r2SCAN+rVV10 gives a surface Al atom (bonded to 2 Ni and Al, and to 2 F and Cl of the adsorbate; 1.5 Å above the adsorbate-free surface's top heavy atom) beside reacted ClF3 (split into Cl (on Al and Ni) and 3 × F (on Al)) on clean NiAl(110) surface (coverage 1.08 × 10¹⁴ cm⁻²) (remark: other products may be lower) a shortest bond length Al-Ni of 2.37 Å, a longest bond length Al-Ni of 2.74 Å, a bond length Al-Al of 2.90 Å, a shortest bond length Al-F (to the adsorbate) of 1.65 Å, a longest bond length Al-F (to the adsorbate) of 1.85 Å and a bond length Al-Cl (to the adsorbate) of 2.34 Å.